Calculated properties

[GGA-PBEsol] Ru₂Al₃ in I4/mmm, antisite mixing between the sublattices, S = 0.00, where S = 1 is full order and S = 0 a random alloy, magnetic moments started ferromagnetic (remark: the lattice partly rebuilt itself on relaxing; a cell changed shape, which a film might not allow; relaxed without spin): magnetic moment magnitude averaged over atoms = 0.00 μ_B, maximum absolute atomic magnetic moment = 0.00 μ_B